Calculations on the (001) surface of K2NiF4-type Ca2SiO4 (I4/mmm) (11.6 Å film) with TASK (remark: doubtful) yield a calculated smallest direct gap of 4.153 eV.
Calculations on KTe (P6₃/mmc) with HSE12 yield a calculated smallest direct gap of 1.764 eV.